Calculated properties

formula, symmetry, theory, remark, energy relative to the Pnma structure [meV/atom]
chromium monophosphide (CrP), P6_3/mmc, PBE, doubtful, 464.6
cubic CsPbBr3, Pm-3m, PBE+D3(BJ), doubtful: it includes the strain energy of another functional's geometry, 37.39